compound; symmetry; theory; result
monoclinic Ge2KLuO6; #15; HSE06 hybrid DFT; "calculated direct gap E_g^dir 5.37 eV; calculated energy gap including spin-orbit interaction 5.36 eV; calculated SOC-corrected minimum direct gap 5.36 eV"
stibivanite-2M (O5Sb2V); -; r²SCAN+U; "hole effective mass m_h* at 2° from [001] 4.8 m0; hole effective mass m_h* at 2° from the (100) normal 17 m0"
C19H14NP; P-1; r²SCAN+rVV10; "zz component of the P electric-field-gradient tensor in its principal axis system -12.5 ×10²¹ V/m²; quadrupole asymmetry parameter for phosphorus 0.11; zz component of the N electric-field-gradient tensor in its principal axis system -8.13 ×10²¹ V/m²; quadrupole asymmetry parameter for nitrogen 0.11; absolute value of eQV_zz/h at the nitrogen nucleus 4.02 MHz; highest zero-field quadrupole resonance frequency of the N nuclei 3.13 MHz"
Y2Au5Zn3; Cmc21; r2SCAN meta-GGA; "average partial charge on yttrium by Bader partitioning 1.82 e; average partial charge on gold by Bader partitioning -0.93 e; average partial charge on zinc by Bader partitioning 0.33 e"
cubic InPt4Y; #216; r2SCAN meta-GGA; "plasma energy 3.62 eV; v_F,rms 3.93 ×10⁵ m/s; ρλ 15.4 ×10⁻¹⁶ Ω m²"
cubic Mg23SiY6; #225; r2SCAN meta-GGA; "wavelength at the reflectance minimum 700 nm; reflectance R(λ_dip) 61 %"
monoclinic AsMnS4; #12; r²SCAN+rVV10; atomic volume 19.2 Å^3/atom
Si2SeS3; Cm; r²SCAN+rVV10; bulk modulus 16 GPa
MgTi4Ir5; P4/mmm; r2SCAN meta-GGA; "titanium 3d occupation number per atom 2.8; DOS-weighted average of E − E_F over occupied Ti 3d states -3.16 eV; iridium 5d occupation number per atom 8.1; DOS-weighted average of E − E_F over occupied Ir 5d states -3.62 eV"
monoclinic At3Ba; #11; HSE06 hybrid DFT; calculated E_gap 0.00 eV
SrMgSn; P4/nmm; r2SCAN meta-GGA; "L* value 80; a* coordinate in CIELAB color space -6; CIE 1976 b* coordinate 2; C* 6"
Ti3Ta2Nb7; Immm; r2SCAN meta-GGA; "hyperbolic bandwidth 0.00 eV; interband ε_2 averaged over 800–2500 nm 51"
hexagonal As4CaFe6; #187; r2SCAN meta-GGA; density of states at the Fermi energy 0.48 per eV per atom
CaMgMnO4F; C2/c; r²SCAN+U; "absolute value of eQV_zz/h at the magnesium nucleus 7.72 MHz; highest zero-field quadrupole resonance frequency of the Mg nuclei 2.28 MHz; zz component of the Mn electric-field-gradient tensor in its principal axis system 2.11 ×10²¹ V/m²; quadrupole asymmetry parameter for manganese 0.14; absolute value of eQV_zz/h at the manganese nucleus 16.8 MHz; highest zero-field quadrupole resonance frequency of the Mn nuclei 5.02 MHz"
trigonal Br6RbYZn; #149; r²SCAN+rVV10; formation energy -1.70 eV atom⁻¹
tetragonal BaGe2IrRh; #119; r2SCAN meta-GGA; "shear modulus of elasticity 46.8 GPa; Young's modulus 116 GPa; Poisson's ratio ν 0.24; density 8.97 g cm⁻³; modulus of hydrostatic compression 64.8 GPa; universal anisotropy 1.2"
NiSnAs; P21/c; r2SCAN meta-GGA; interband ε_2 averaged over 800–2500 nm 36
orthorhombic GeMg2Rh2; #71; r2SCAN meta-GGA; "L* value 74; a* coordinate in CIELAB color space 3; CIE 1976 b* coordinate 1; C* 3"
monoclinic BaIn2Rh2; #12; r2SCAN meta-GGA; bulk modulus 59 GPa
hexagonal MoS3SeW; #187; r²SCAN+rVV10; "elastic stiffness constant C11 232 GPa; elastic stiffness constant C12 55.8 GPa; elastic stiffness constant C13 10.5 GPa; elastic stiffness constant C33 48.9 GPa; elastic stiffness constant C44 15.6 GPa"
orthorhombic ordered Ba0.5Sr0.5Ni; #38; r2SCAN meta-GGA; atomic volume 27.7 Å^3/atom
orthorhombic HfPtZr; #62; r2SCAN meta-GGA; "absorption cross section per unit volume of a small sphere in water from 400 to 700 nm 14 μm²/μm³; absorption cross section per unit volume of a small sphere in water from 700 to 1350 nm 5.1 μm²/μm³"
tetragonal AlPdY2; #123; r2SCAN meta-GGA; resistivity–mean free path product along the worst axis 16.9 ×10⁻¹⁶ Ω m²
rhombohedral ClCuLaP; #166; r²SCAN with spin–orbit coupling; "spin splitting ΔE_VB 0.00 meV; valence-band spin-splitting constant 0.00 eV Å; spin splitting of the conduction band 0.00 meV; conduction-band spin-splitting constant α 0.00 eV Å"